Computed values

C2SiTi (P3m1, trigonal), under biaxial strain of +2% in the (0001) plane
functional: r2SCAN
remark: doubtful
hole mass (harmonic mean over directions): 0.658 m_e

MnNb4S8 (P63/mmc, hexagonal)
functional: r2SCAN
remark: not the ground state
density of states within about 0.4 eV of the Fermi level: 0.322 states/eV per atom
spin polarisation near the Fermi level: 45.13 %
largest spin moment on one atom: 3.574 μB
observed: Mn0.25NbS2 (alloy): ordered moment = 3.4 μB (for Mn, 4.2 K)

pyrochlore Lu2O7Zr2 (Fd-3m, cubic)
functional: r2SCAN
density: 7.617 g/cm³
mean distance to the nearest neighbour: 2.124 Å
lattice constant a: 10.40 Å
mean distance from the Zr site to its 6 nearest neighbours: 2.076 Å

S8VW3 (Pmm2, orthorhombic)
functional: GFN1-xTB (tight binding)
bulk modulus: 55 GPa

CsO9W3 (P6/mmm, hexagonal)
functional: PBEsol
remark: doubtful: it includes the strain energy of another functional's geometry
formation energy: -2.30 eV per atom

HfNbO8Zr2 (P-4m2, tetragonal), under biaxial strain of +0.75% in the (001) plane
functional: PBE
strain normal to the (001) plane: -0.337 %

HfO6SnSr2 (P4/mcc, tetragonal)
functional: SevenNet-l3i5+D3(BJ) (machine-learned potential)
volume: 13.6 Å³ per atom

S2Se2SnW (P-6m2, hexagonal)
functional: PBE+D3(BJ)
volume: 20.7 Å³ per atom